Computed values

Formula; Symmetry; System; Functional; Remark; Result
Al4 Cu1 Ru1; I422, no. 97; (1 0 0)-oriented surface, 8.9 Å film; rev-vdW-DF2; -; electronic DOS in a window of about ±0.2 eV centered on the Fermi energy 0.531 states/eV per atom
niobium diselenide; P6₃/mmc, no. 194; sheet, 3 layers; RPBE; -; electronic DOS in a window of about ±0.2 eV centered on the Fermi energy 0.877 states/eV per atom
fluorite-type cobalt disilicide; -; -; AM05; -; "electronic DOS in a window of about ±0.2 eV centered on the Fermi energy 0.336 states/eV per atom; average band velocity magnitude at EF 7.631 10⁵ m/s"
nickel diarsenide; -; (001) film, about 9 Å thick, with Co for the outermost Ni; GGA-PBEsol; -; electronic DOS in a window of about ±0.2 eV centered on the Fermi energy 0.561 states/eV per atom
La1 Ni2 Si1; R-3m, no. 166; -; r²SCAN; -; "electronic DOS in a window of about ±0.2 eV centered on the Fermi energy 0.612 states/eV per atom; average band velocity magnitude at EF 4.564 10⁵ m/s"
Ni1 Sb1 Zn1; F-43m, no. 216; (1 1 0)-oriented surface, 6.2 Å film; GGA-PBEsol; doubtful; electronic DOS in a window of about ±0.2 eV centered on the Fermi energy 0.683 states/eV per atom
Al2 Be1 Ni3; Cmmm, no. 65; (0 1 0)-oriented surface, 12.0 Å film; PW91; -; electronic DOS in a window of about ±0.2 eV centered on the Fermi energy 0.501 states/eV per atom
L11 NiCu; R-3m, no. 166; (11-20)-oriented surface, 6.2 Å film; optB88-vdW; -; electronic DOS in a window of about ±0.2 eV centered on the Fermi energy 1.265 states/eV per atom
NbSbF; R3m; (11-20) surface, 6.1 Å film; GGA-PBE; -; electronic DOS in a window of about ±0.2 eV centered on the Fermi energy 0.431 states/eV per atom
Hg1 Li1 Mg1 Pd1; F-43m, no. 216; (1 1 0)-oriented surface, 4.6 Å film; GGA-PBEsol; -; electronic DOS in a window of about ±0.2 eV centered on the Fermi energy 0.319 states/eV per atom
As; Cmce; -; DFT-LDA; -; electronic DOS in a window of about ±0.2 eV centered on the Fermi energy 0.038 states/eV per atom
Ir1 Ni1 Si2; Pmn2₁, no. 31; (1 0 0)-oriented surface, 12.2 Å film; optB88-vdW; -; electronic DOS in a window of about ±0.2 eV centered on the Fermi energy 0.330 states/eV per atom